When monoclinic Ni₂CoFe₃ (space group C2/m) (+1% uniaxial strain along [001]) is calculated with DFT-PBE, the longest distance from Ni to its first shell of neighbours is 2.559 Å and the mean transverse strain is -0.314 %.

When tetragonal PtCoFe (space group I4mm) is calculated with PET-OMat-S (machine-learned potential), the elastic constant C44 is 82.20 GPa, the Poisson's ratio (Hill average) is 0.398, the longitudinal speed of sound in a polycrystal is 4.216 km/s, the transverse speed of sound in a polycrystal is 1.735 km/s and the elastic Debye temperature is 248.8 K.